Computed values

crystal  symmetry  system  theory  remark  result  lab value
SnTi₂Ba₃O₉  Cmmm, No. 65  biaxially strained by -1% in the (001) plane  GGA-PBE  -  hole mass (harmonic mean over directions) 1.193 m_e; energy relative to the unstrained cell 2.757 meV/atom; mean in-plane stress, positive in tension -3.129 GPa  -
WNiSrBaO₆  F4̄3m, No. 216  uniaxial strain ∥ [001]: +0.8%  GGA-PBEsol  -  net moment 0.20 μB per atom  -
ordered Si₀.₅Ge₀.₅  P3̄m1, No. 164  biaxially strained by +2.4% in the (112̄0) plane  r²SCAN  -  calculated smallest direct gap 0.183 eV  -
ordered Sn₀.₂₅Si₀.₇₅O₂  R3m, No. 160  at p = 7.5 GPa  rigid-ion Morse (force field)  -  volume 18.5 Å³ per atom  -
WO₃  P4̄2₁m, No. 113  -  RPBE  doubtful: it includes the strain energy of another functional's geometry  energy of formation -2.02 eV per atom  WO3 (monoclinic, P21/c): formation enthalpy -2.184 eV/atom (298 K)
ZrVSi  P4/nmm  -  GGA-PBE  -  lattice constant a 3.687 Å; lattice constant c 7.236 Å; density 5.748 g/cm³; mean distance to the nearest neighbour 2.617 Å; shortest distance from V to its first shell of neighbours 2.559 Å; longest distance from V to its first shell of neighbours 2.607 Å  a = 3.695, c = 7.212 Å (PbFCl type)
ordered Ba₀.₅Ca₀.₅TiO₃  Amm2, No. 38  lattice fixed to that of BaSrTi₂O₆  WC  doubtful  hole mass (harmonic mean over directions) 1.233 m_e  -
MnPbS₃  P6₃mc, No. 186  -  GGA-PBE  doubtful  density of states within about 0.2 eV of the Fermi level 0.178 states/eV per atom; spin polarisation near the Fermi level -26.32 %  -
CuPt-type In₀.₅Al₀.₅P  -  at p = 1 GPa  MACE-MPA-0 (machine-learned potential)  -  volume 23.3 Å³ per atom  -
Hg2SeTe  P3m1  -  LDA  doubtful  shear modulus (Hill average) 13.21 GPa; Young's modulus (Hill average) 36.48 GPa; elastic constant C11 68.71 GPa; elastic constant C12 46.75 GPa; elastic constant C13 36.16 GPa; elastic constant C33 84.65 GPa  -
ordered CdS₀.₅Se₀.₅  P3m1, No. 156  P3m1 ordered phase, 17% dissimilar pairs  GGA-PBEsol  -  volume 26.5 Å³ per atom  -
Y2GeSiO7  Cm  -  LDA  -  mean electron mass 0.47 electron masses  -
Co  Fm3̄m, No. 225  -  GGA-PBEsol  -  elastic Debye temperature 538.8 K  Debye temperature 410 K (cubic)
TiMo3Ge8  Pm  -  PET-OMAD-S (machine-learned potential)  -  volume 15.6 Å³ per atom  -
ordered Cd₀.₅Hg₀.₅S₀.₅Te₀.₅  P2, No. 3  biaxially strained by +3% in the (100) plane  HSE06@PBE  -  calculated band gap 0.88 eV  -
V₅Ta₂TiC₄  P3m1, No. 156  -  GGA-PBEsol  -  density of states within about 0.4 eV of the Fermi level 0.645 states/eV per atom  -